Simulation summary

According to r2SCAN+U shifted to the HSE06 gap, La2Mn3Sb3O14 [C2/m] has a b-axis refractive index at 589 nm of 1.98, an index of refraction for 589 nm light polarized perpendicular to the bc-plane of 2.02 and an index of refraction along c at a wavelength of 589 nm of 2.07. At the r2SCAN level, C₄IrSc₃ [C2/m, No. 12] shows a stiffness coefficient c11 of 391 GPa, a stiffness coefficient c12 of 127 GPa, a stiffness coefficient c13 of 111 GPa, a stiffness coefficient c22 of 405 GPa, a stiffness coefficient c23 of 112 GPa and a stiffness coefficient c33 of 359 GPa. At the r2SCAN level, Nb₂Ru₃Ta [Pmma, No. 51] shows a volume dependence of the magnetic moment, ∂ln m/∂ln V of 2.47 and a K of 251 GPa. According to r2SCAN, CaNi₂Si₂ [I4/mmm, No. 139] has an unscreened Drude plasma energy of 5.51 eV, a lowest plasmon excitation energy of 16.74 eV, a plasmonic figure of merit −ε′/ε″ at 633 nm of 0.35, a solar-weighted absorptance of an optically thick sample of 38 %, a light transmittance τv of a 10 nm layer of 45 % and a spectral width of the hyperbolic regime of 0.00 eV.